Computed values

rev-vdW-DF2 gives SSeSn (space group P$\bar{3}$m1) (remark: without LO-TO splitting) a maximum zone-center phonon frequency (no LO-TO splitting) of 314 cm⁻¹. non-SCC DFTB (tight binding) gives rock-salt SiC (space group Fm-3m) an E − E(P63mc, form 1) of 896.9 meV per atom. hybrid DFT (HSE06) gives FPtSb (space group P3m1) (pressurized to 2 GPa) a computed bandgap of 0.00 eV. PET-OMAD-S (machine-learned potential) predicts that ZrCd2 (space group I4/mmm) (+1.5% biaxial strain in the (001) plane) has a frequency of the lowest Γ-point optical mode (negative values denote imaginary frequencies) of 101.8 cm⁻¹. DFT-PBEsol predicts that Cr$_2$MnNi$_2$Pt$_3$ (space group Cmmm) (remark: not the ground state) has a D$_{calc}$ of 13.77 g/cm³, an average distance from each atom to its closest neighbor of 2.581 Å, an a-axis length of 7.371 Å, a cell length b of 7.482 Å, a unit cell dimension c of 3.769 Å and an average distance from the Cr site to its 12 nearest neighbors of 2.641 Å. DFT-PBE predicts that MoP (space group P-6m2) (-2% biaxial strain in the (0001) plane) has a DOS within ~0.2 eV of E$_F$ of 0.377 states/eV per atom, an average Fermi velocity of 6.384 10⁵ m/s, an elastic strain energy of 14.03 meV per atom and an average in-plane stress (σ$_{xx}$ + σ$_{yy}$)/2 (tensile > 0) of -7.724 GPa. MACE-MPA-0 (machine-learned potential) gives Na$_2$NbO$_6$Ta (space group Amm2) (uniaxial strain ε = +1.6% along [010]) an elastic strain energy of 1.795 meV per atom and a uniaxial stress (+ tensile, − compressive) of 2.752 GPa. revTPSS gives Al$_3$B$_3$N$_4$P$_2$ (space group P3m1) a DOS within ~0.4 eV of E$_F$ of 0.138 states/eV per atom. DFT-PBE predicts that ordered Ge$_{0.5}$Si$_{0.5}$O$_2$ (space group C2) has a smallest first-neighbour distance of germanium of 1.754 Å and a longest Ge bond length in the first coordination shell of 1.759 Å. HSE06@PBE predicts that ClH$_2$NaO (space group Cmcm) (pressurized to 4.5 GPa) has a computed min. direct gap of 7.186 eV. DFT (LDA) gives CGe$_5$Si$_3$Sn$_3$ (space group P3m1) a volume of 22.1 Å³/atom. LAK gives ordered Sn$_{0.75}$Si$_{0.25}$O$_2$ (space group C2/m) a computed min. direct gap of 2.481 eV.